[MGGAC] elemental iron [P6/mmm], (11-20) surface, 9.5 Å film (remark: doubtful): work function = 5.1 eV [expt.: Fe (β, Im-3m): work function 4.62 eV (relatively uncertain, photoemission)]
[DFT (r2SCAN)] Ta2W2VC5 [I4/mmm], (1 1 0) surface, 8.7 Å film: work function = 3.9 eV
[vdW-DF2] Ca3IrSn3 [C2/m], (1 1 0) surface, 8.4 Å film: work function = 2.9 eV
[r2SCAN+SOC] Hf4MoPd [P4/mmm], (1 0 1) surface, 9.4 Å film: work function = 3.4 eV